compound & functional & remark & result \\
\hline
Pnma LaAsTe(100) on P63mc CuI(10-10) & r2SCAN+rVV10 & - & ideal work of separation (W_sep) 0.75 J/m2; shortest nearest-neighbour distance across the interface 2.32 angstrom; interface dipole -1.45 eV \\
RuAl (110) on BaO (001) & r2SCAN+rVV10 & this method failed a lab check: a work of adhesion's change between two substrates & separation work 0.97 J/m2; interfacial work of adhesion (bounded above by 2γ of the metal) 0.97 J/m2; equilibrium contact angle 130 ° \\
AgGaTe2 (110)/PbSe (110) stack & r2SCAN+rVV10 & - & ideal work of separation (W_sep) 0.73 J/m2; shortest nearest-neighbour distance across the interface 2.42 angstrom; interface dipole 0.56 eV \\
Ti5Al2C3 (0001)/NbC (100) stack & r2SCAN+rVV10 & - & ideal work of separation (W_sep) 3.75 J/m2; shortest nearest-neighbour distance across the interface 2.23 angstrom; contact potential Vc 1.05 eV \\
CuPd (110) on graphite-type C (0001) & r2SCAN+rVV10 & this method failed its lab check & separation work 0.57 J/m2; interfacial work of adhesion (bounded above by 2γ of the metal) 0.57 J/m2; equilibrium contact angle 135 ° \\
TiW (110) [bcc (110)]/Ca3PN (110) stack & r2SCAN+rVV10 & this method failed a lab check: work of separation & ideal work of separation (W_sep) 1.71 J/m2 \\
hexagonal CdS (0001)A/Fe2O3 (0001) stack & r2SCAN+rVV10 & - & ideal work of separation (W_sep) 1.15 J/m2; shortest nearest-neighbour distance across the interface 2.30 angstrom; interface dipole 0.59 eV \\
In2Ge2O7 (110)/AlSb (110) stack & r2SCAN+rVV10 & - & ideal work of separation (W_sep) 1.05 J/m2; shortest nearest-neighbour distance across the interface 1.76 angstrom; interface dipole 0.77 eV \\
Ru (0001) on Si-terminated La2SiO5 (010) & r2SCAN+rVV10 & this method failed a lab check: a work of adhesion's change between two substrates & separation work 1.18 J/m2; interfacial work of adhesion (bounded above by 2γ of the metal) 1.18 J/m2; equilibrium contact angle 129 ° \\
Nb (110) on corundum-type Al2O3 (0001) & r2SCAN+rVV10 & this method failed a lab check: a work of adhesion's change between two substrates & separation work 1.74 J/m2; interfacial work of adhesion (bounded above by 2γ of the metal) 1.74 J/m2; equilibrium contact angle 107 ° \\
Pm-3m TbZn(110) on R-3m PdCoO2(01-12) & r2SCAN+rVV10 & - & ideal work of separation (W_sep) 3.21 J/m2; shortest nearest-neighbour distance across the interface 2.14 angstrom; contact potential Vc -1.41 eV \\
LaLuO3 (100)/tetragonal BaTiO3 (110) stack & r2SCAN+rVV10 & - & ideal work of separation (W_sep) 2.72 J/m2; shortest nearest-neighbour distance across the interface 1.98 angstrom; interface dipole -0.49 eV \\
Pnma Ca2Si(011) on Ia-3 Y2O3(110) & r2SCAN+rVV10 & - & ideal work of separation (W_sep) 1.38 J/m2; shortest nearest-neighbour distance across the interface 2.21 angstrom; interface dipole 1.24 eV \\
Im-3m V(100) on P21/c Ag2SiS3(001) & r2SCAN+rVV10 & this method failed a lab check: work of separation & ideal work of separation (W_sep) 2.88 J/m2 \\
Ta2C (0001)/Pb (111) stack & r2SCAN+rVV10 & - & ideal work of separation (W_sep) 2.68 J/m2; shortest nearest-neighbour distance across the interface 2.84 angstrom; contact potential Vc 1.43 eV \\
GaP (110)/LaCrO3 (001) stack & r2SCAN+rVV10 & - & ideal work of separation (W_sep) 1.49 J/m2; shortest nearest-neighbour distance across the interface 1.96 angstrom; interface dipole 1.48 eV \\
Cu3Al (001)/As (0001) stack & r2SCAN+rVV10 & - & ideal work of separation (W_sep) 1.02 J/m2; shortest nearest-neighbour distance across the interface 2.33 angstrom; contact potential Vc 0.38 eV \\
Sc2Se3 (001)/YF3 (010) stack & r2SCAN+rVV10 & - & ideal work of separation (W_sep) 0.61 J/m2; shortest nearest-neighbour distance across the interface 2.03 angstrom; interface dipole 0.70 eV \\
F-43m ZnSe(110) on Fm-3m CaF2(110) & r2SCAN+rVV10 & - & ideal work of separation (W_sep) 0.63 J/m2; shortest nearest-neighbour distance across the interface 2.09 angstrom; interface dipole 2.12 eV \\
Pt2Si (112)/YPt3 (110) stack & r2SCAN+rVV10 & - & ideal work of separation (W_sep) 4.34 J/m2; shortest nearest-neighbour distance across the interface 2.36 angstrom; contact potential Vc 0.42 eV \\
Li(110) on LaB6(111) (calcium hexaboride structure) & r2SCAN+rVV10 & - & separation work 1.40 J/m2; interfacial work of adhesion (bounded above by 2γ of the metal) 1.10 J/m2; equilibrium contact angle 0 °; film–substrate separation 1.75 angstrom \\
Nb2GaC (0001)/YScO3 (110) stack & r2SCAN+rVV10 & this method failed a lab check: work of separation & ideal work of separation (W_sep) 2.16 J/m2 \\
Ag2ZnSiS4 (010)/SrTe (100) stack & r2SCAN+rVV10 & - & ideal work of separation (W_sep) 0.47 J/m2; shortest nearest-neighbour distance across the interface 2.67 angstrom; interface dipole 0.98 eV \\
Bi(0001) on SrO(001) (rock salt structure) & r2SCAN+rVV10 & this method failed a lab check: a work of adhesion's change between two substrates & separation work 0.39 J/m2; interfacial work of adhesion (bounded above by 2γ of the metal) 0.39 J/m2 \\